DFT results

We ran BLYP on CaZnGa$_{2}$Al in I$\bar{4}$m2, #119 (-1.5% biaxial strain in the (001) plane) and found that its mean atomic volume is 20.3 A^3/atom. We ran r²SCAN on half-Heusler TiPtGe in F$\bar{4}$3m, #216 (+1% uniaxial strain along [111]) and found that its mean atomic volume is 17.6 A^3/atom. When Cs$_{5}$K$_{3}$S$_{2}$Se$_{2}$ in Cm, #8 is calculated with GGA-PBEsol, the mean atomic volume is 41.6 A^3/atom. When Fe3CoNi2Ge2 in Fmmm is calculated with PET-OMat-S (machine-learned potential), the mean atomic volume is 11.8 A^3/atom. We ran PET-OMat-S (machine-learned potential) on Cd$_{3}$HgZn$_{2}$Se$_{6}$ in Cm, #8 and found that its mean atomic volume is 27.8 A^3/atom. We ran HSE06+D3(BJ) on MoSnS$_{2}$Se$_{2}$ in P$\bar{6}$m2, #187 and found that its mean atomic volume is 20.0 A^3/atom. When Ta5Ru in Cmmm is calculated with SG4, the mean atomic volume is 16.9 A^3/atom. When Hf$_{2}$TaIr in P4/mmm, #123 is calculated with GGA-PBEsol, the mean atomic volume is 18.1 A^3/atom. When BaMgAu$_{2}$ in R$\bar{3}$m, #166 is calculated with r²SCAN, the mean atomic volume is 27.0 A^3/atom. When Sb2SiO5 in Cmc21 is calculated with r²SCAN (remark: doubtful: it relaxed to a cell whose proportions differ from the given one's by over 8%), the mean atomic volume is 13.6 A^3/atom. We ran r2SCAN+D3(BJ) on In$_{3}$Te$_{4}$ in R$\bar{3}$m, #166 (-1.5% uniaxial strain along [1-100]) and found that its mean atomic volume is 30.9 A^3/atom. We ran rVV10 on Sn$_{2}$PtS$_{3}$Te$_{3}$ in P3m1, #156 and found that its mean atomic volume is 26.1 A^3/atom. We ran r²SCAN on CaSn2Se3 in Immm and found that its mean atomic volume is 27.2 A^3/atom. When Li$_{3}$SbTe$_{4}$ in I$\bar{4}$2m, #121 is calculated with PET-MAD-S 1.6 (machine-learned potential), the mean atomic volume is 32.0 A^3/atom. When ZnIn3AsTe4 in P1 is calculated with PET-OMAD-S (machine-learned potential), the mean atomic volume is 31.6 A^3/atom. When ZnAlBS4 in I-4 is calculated with OFR2, the mean atomic volume is 18.4 A^3/atom. When D019 Ni$_{3}$In is calculated with N12, the mean atomic volume is 12.6 A^3/atom. When Mg$_{2}$HgZn$_{2}$O$_{5}$ in R3m, #160 is calculated with CHGNet 0.3.0+D3(BJ) (machine-learned potential), the mean atomic volume is 13.2 A^3/atom. When BaY$_{2}$Se$_{3}$ in P$\bar{3}$m1, #164 is calculated with HSE, the mean atomic volume is 27.0 A^3/atom. We ran HSE on MnScAlS$_{2}$Se$_{2}$ in P1, #1 and found that its mean atomic volume is 26.2 A^3/atom. When SrNiZnGe$_{2}$ in I4mm, #107 is calculated with HSE, the mean atomic volume is 19.2 A^3/atom. We ran SOGGA on Hg$_{3}$ZnSe$_{2}$Te$_{2}$ in Pmm2, #25 and found that its mean atomic volume is 29.6 A^3/atom. When stannite copper zinc germanium sulfide is calculated with r2SCAN+rVV10, the mean atomic volume is 18.3 A^3/atom. When BaIrNiCu in R3m, #160 is calculated with BLYP, the mean atomic volume is 22.7 A^3/atom. We ran GGA-PBEsol on InAl3N2As2 in Cm and found that its mean atomic volume is 17.2 A^3/atom. When RbY$_{2}$TlSe$_{4}$ in P$\bar{6}$m2, #187 is calculated with r²SCAN, the mean atomic volume is 29.9 A^3/atom. When TlGeSbCl6 in P312 is calculated with vdW-DF2 (remark: doubtful: it relaxed to a cell whose proportions differ from the given one's by over 8%), the mean atomic volume is 32.2 A^3/atom. When GeClBr in C2/m, #12 (at 4 GPa) is calculated with DFT-LDA, the mean atomic volume is 22.8 A^3/atom. We ran PBEsol+D3 on KGeP in P6$_{3}$mc, #186 and found that its mean atomic volume is 24.1 A^3/atom. We ran GGA-PBEsol on HgZn3Se4 in Amm2 and found that its mean atomic volume is 23.9 A^3/atom. When Rh2In3 in P-3m1 (-2.4% uniaxial strain along [0001]) is calculated with PET-OMat-S (machine-learned potential), the mean atomic volume is 19.5 A^3/atom. We ran r²SCAN on Sn$_{2}$HfGeAs$_{4}$ in Cm, #8 and found that its mean atomic volume is 29.2 A^3/atom.